First-principles data

cotunnite-type BaBr2
functional: DFT-PBEsol
remark: without LO-TO splitting
maximum zone-center phonon frequency (no LO-TO splitting): 133 1/cm

ZrMoN2 (P-3m1)
functional: PET-OMat-S (machine-learned potential)
remark: without LO-TO splitting
maximum zone-center phonon frequency (no LO-TO splitting): 529 1/cm

YPaO4 (I41/amd), ε_biax = +4.5% in the (001) plane
functional: r2SCAN+D3(BJ)
remark: without LO-TO splitting
maximum zone-center phonon frequency (no LO-TO splitting): 639 1/cm

Ba2BiTaO6 (I4/m), under uniaxial strain of +1.2% in the [001] direction
functional: PET-OMAD-S (machine-learned potential)
remark: without LO-TO splitting
maximum zone-center phonon frequency (no LO-TO splitting): 740 1/cm